DFT results

(33-1) monoclinic SnIn<sub>6</sub>Pb<sub>11</sub>Te<sub>12</sub>I<sub>6</sub> surface (P2) / r2SCAN+rVV10 / E<sub>surf</sub> 0.32 J m-2
W7Mo (Im-3m), (321) surface / DFT-r2SCAN / E<sub>surf</sub> 3.73 J m-2
(110) tetragonal VMgLiO<sub>4</sub> surface (I-4) / DFT-r2SCAN (remark: may be polar) / E<sub>surf</sub> 1.81 J m-2
W5Os4C4 (P63/mmc), (0001) surface / DFT-r2SCAN / E<sub>surf</sub> 3.03 J m-2
(051) orthorhombic SnAl<sub>3</sub>MgN<sub>5</sub> surface (C222<sub>1</sub>) / DFT-r2SCAN / E<sub>surf</sub> 2.20 J m-2
(011) triclinic Al<sub>3</sub>LiNa<sub>3</sub>K<sub>3</sub>Ge<sub>2</sub>O<sub>12</sub> surface (P1) / DFT-r2SCAN / E<sub>surf</sub> 0.96 J m-2
TlSr16Bi8Sc6RhO48 (P-1), (111) surface / DFT-r2SCAN (remark: may be polar) / E<sub>surf</sub> 1.20 J m-2
(331) cubic ZnPtGe surface (F-43m) / r2SCAN+rVV10 / E<sub>surf</sub> 1.27 J m-2